Simulation summary

crystal & system & theory & remark & result \\
\hline
reaction N2* → 2 N* on N-terminated ε-TaN(10-11) & - & optB88-vdW//rev-vdW-DF2 & the same calculation in rev-vdW-DF2 missed its lab check & forward activation barrier from the adsorbed reactant 0.95 eV; saddle-point energy with respect to the gaseous reactant -0.83 eV \\
chlorinated monoclinic HfO2(-111), with 9.2 Cl per nm² & reaction Hf* + NH3(g) → Hf(NH3)* at a top Hf atom (originally bonded to 4 O and 3 Cl), 1.31 nm² cell & RPBE//r2SCAN+rVV10 & not checked against measurements; includes the strain of a crowded layer; may include a rearrangement of the surface & ΔE_rxn for the ligand-uptake step -3.21 eV \\